DFT results

[PET-OMat-S (machine-learned potential)] Mg3Hg3S4Se2 (P4mm) (remark: without LO-TO splitting): highest phonon wavenumber at q = 0 (without LO–TO splitting) = 246 cm⁻¹
[DFT (r2SCAN)] pyrochlore Lu2V2O7 (Fd-3m), +1.2% uniaxial strain along [110]: volume = 11.1 Å^3/atom